Simulation summary

[rev-vdW-DF2] RhCl(PF3)2* dissociation to Rh(PF3)2* + Cl* on CO/Rh(211) with 7.3 CO species/nm², supercell area of 1.78 nm²: TS Rh···Cl distance (bond cleavage) = 2.75 angstrom, TS imaginary mode frequency with a frozen slab (absolute value) = 21 cm^-1, net Bader charge of the adsorbate at the transition state = -0.10 e, ΔZPE‡ (forward) = 0.01 eV